Calculated properties

KAl(CN2)2 (space group P-4n2), (111) surface by r2SCAN => surface energy 0.53 J/m2
orthorhombic trizirconium tetranitride, (201) slab by r2SCAN (remark: may be polar) => surface energy 1.92 J/m2
rhombohedral Li2CaMg2GeTe2 (space group R-3m), (0001) slab by r2SCAN+rVV10 => surface energy 0.50 J/m2
CuMgSi3N5 (space group Cc), (010) surface by r2SCAN+rVV10 => surface energy 1.85 J/m2
monoclinic Mn5Sc3Ti4O16 (space group P2/m), (110) slab by r2SCAN => surface energy 1.15 J/m2
monoclinic GdCuCd7Zn7Te8Se8 (space group Cm), (11-2) slab by r2SCAN+rVV10 => surface energy 0.50 J/m2
orthorhombic YOsIr (space group Imma), (001) slab by r2SCAN => surface energy 2.17 J/m2
hexagonal AlTa3N4 (space group P63/mmc), (10-11) slab by r2SCAN => surface energy 2.90 J/m2
Mg4Cd4O(O2)F12 (space group R3m), (11-20) surface by r2SCAN+rVV10 => surface energy 0.85 J/m2
rhombohedral RbYS2 (space group R-3m), (10-17) slab by r2SCAN+rVV10 => surface energy 0.58 J/m2
La5AuTe4 (space group I4/m), (310) surface by r2SCAN+rVV10 => surface energy 0.67 J/m2
β-silver gallate, (100) slab by r2SCAN => surface energy 0.99 J/m2
monoclinic Rb2PdGeO4 (space group P21), (101) slab by r2SCAN => surface energy 0.52 J/m2
hexagonal Mn3N (space group P6322), (20-21) slab by r2SCAN => surface energy 1.63 J/m2
LiCuGaAlS4 (space group P2221), (110) surface by r2SCAN+rVV10 => surface energy 0.76 J/m2
triclinic Hg10TcSiSe4S8 (space group P1), (110) slab by r2SCAN+rVV10 (remark: perhaps lowered by a distortion) => surface energy 0.29 J/m2